Computed values

unsupported (111) nanosheet comprising 5 cationic layers of orthorhombic Pca21-HfO₂, P ∥ c, 1 O²⁻ adion on the positive face and 1 O²⁻ vacancy on the negative face per 45 Å² cell by r²SCAN on r²SCAN+rVV10 geometries (remark: not checked against measurements) → vacuum level of the positively polarized surface relative to the negatively polarized surface 0.42 eV